Simulation summary

Formula  Space group  System  Method  Remark  Result
Li4BaNaSi2  Pmm2  1 + 1 superlattice  PBE+D3  doubtful  N(E) within ~0.4 eV of E$_{F}$ 0.425 states/eV per atom
Fe4CoNiPt2  Pmmm  2 + 2 superlattice  PBEsol  doubtful  N(E) within ~0.4 eV of E$_{F}$ 0.944 states/eV per atom; spin polarization near the Fermi level -36.58 %; maximum spin magnetic moment on a single atom 2.692 Bohr magnetons